When a neutral Si vacancy in Ti$_{3}$SiGe$_{2}$ (P6$_{3}$/mmc) (supercell size: 36 atoms) is calculated with r2SCAN meta-GGA, the mean outward shift of the defect site's first shell of neighbours is 0.063 Å and the largest shift of a host atom is 0.087 Å.

When Au on the Zn site in Ca$_{2}$Zn$_{3}$Al (P6$_{3}$/mmc) (site fraction 1/18) is calculated with DFT (PBEsol), the density of states within about 0.4 eV of the Fermi level is 0.418 states/eV per atom.